DFT results

According to r2SCAN+rVV10, a gain peak (mostly the O-H stretch of OH bonded to Hf and Si) in the infrared difference spectrum (after less before, reacting groups only, field normal to the surface, 20 cm-1 line width) of the step Hf-O-H* + ZnEt2 → Hf-O-ZnEt* + C2H6 (earlier: HfCl4 binds at O-H and loses Cl as HCl, then H2O replaces the grafted group's Cl with OH, releasing HCl (three times)) on α-cristobalite SiO2(101) with 4.9 single silanols per nm² (1.6 nm² cell) (remark: such values missed their lab check in r2SCAN+rVV10; the product may have lower forms) has a harmonic wavenumber of 3665 cm-1.